1. β-Si3N4(0001) with 6.0 NH2 and 6.0 NH per nm², band of the symmetric N-H stretch of hydrogen-bonded NH2 bonded to Hf and Si (one mode per cell) at the reacting site after the step N-H* + HfCl4 → N-HfCl3* + HCl, 1.5 nm² cell: r2SCAN+rVV10 (remark: such values missed their lab check in r2SCAN+rVV10; the product may have lower forms; rough for a hydrogen-bonded group) Morse-corrected vibrational frequency 3209 1/cm
2. amorphous SiO2 surface with 4.1 OH groups per nm², band of the O-H stretch of hydrogen-bonded OH bonded to Si (one mode per cell) at the reacting site after the step O-H* + O-HfI3* → (O)2HfI2* + HI (earlier: HfI4 binds at O-H and loses I as HI), supercell cross-section 1.5 nm²: r2SCAN+rVV10 (remark: such values missed their lab check in r2SCAN+rVV10; one small patch, and a learned potential made the glass; the product may have lower forms; rough for a hydrogen-bonded group) Morse-corrected vibrational frequency 3338 1/cm